DFT results

DFT (r2SCAN) predicts that Sn₂Cu₂Li₃Na (R3m, rhombohedral) has an energy width ΔE of the transparent range above the lowest plasmon resonance of 0.38 eV, an energy width of the hyperbolic regime of 0.00 eV, a chroma of 62, a L* of 52, an a* of 60 and a CIELAB b* of -16.

DFT (r2SCAN) predicts that Ti3O2NF3 (Cmmm) has an energy width ΔE of the transparent range above the lowest plasmon resonance of 0.78 eV, an energy width of the hyperbolic regime of 0.61 eV, a chroma of 31, a L* of 57, an a* of 12 and a CIELAB b* of 29.

DFT (r2SCAN) predicts that Sr₂Te₅Cl₂ (Cmcm, orthorhombic) has an energy width ΔE of the transparent range above the lowest plasmon resonance of 0.00 eV, an energy width of the hyperbolic regime of 3.38 eV, a chroma of 5, a L* of 86, an a* of -2 and a CIELAB b* of 4.

DFT (r2SCAN) predicts that W₂Nb₃Ba₃O₁₅ (P4/m, tetragonal) has an energy width ΔE of the transparent range above the lowest plasmon resonance of 1.84 eV, an energy width of the hyperbolic regime of 0.00 eV, a chroma of 32, a L* of 21, an a* of 21 and a CIELAB b* of -25.